SOGGA11 gives Cs2NaTiCl6 (Fm-3m) (at 1.5 GPa) a near-E<sub>F</sub> spin polarization of 100 % and a highest spin moment of any atom of 0.891 μ_B.
PBEsol+U gives DyCo3B2 (#191) a near-E<sub>F</sub> spin polarization of 1.73 % and a highest spin moment of any atom of 4.999 μ_B.
OFR2 gives NaLiCuF6 (P-31c) a near-E<sub>F</sub> spin polarization of 95.15 % and a highest spin moment of any atom of 0.502 μ_B.
DFT-PBEsol gives HoFe3Zn2 (#191) a near-E<sub>F</sub> spin polarization of -64.70 % and a highest spin moment of any atom of 3.564 μ_B.
DFT-PBEsol predicts that PbTi<sub>2</sub>ZrO<sub>6</sub> (lead titanium zirconium oxide) (Fm-3m, #225) (under an applied pressure of 8 GPa) has a near-E<sub>F</sub> spin polarization of 40.18 %.
LAK predicts that Na<sub>2</sub>ScTiO<sub>4</sub> (sodium scandium titanium oxide) (P2/m, #10) has a near-E<sub>F</sub> spin polarization of 99.75 % and a highest spin moment of any atom of 0.818 μ_B.
OFR2 gives intermetallic Sc<sub>3</sub>CoPt<sub>2</sub> (P4/mmm, #123) (-1.5% equibiaxial strain in (001)) (remark: doubtful) a near-E<sub>F</sub> spin polarization of 1.16 % and a highest spin moment of any atom of 0.975 μ_B.
optPBE-vdW gives Ba1 O6 Rh1 Te1 (P312, #149) a near-E<sub>F</sub> spin polarization of -86.43 % and a highest spin moment of any atom of 0.569 μ_B.